First-principles data

We ran r2SCAN on ordered Sn$_{0.125}$Si$_{0.375}$Ge$_{0.5}$ (P$\bar{4}$m2, tetragonal) (-1.6% uniaxial strain along [001]) and found that its mean electron mass is 0.28 electron masses.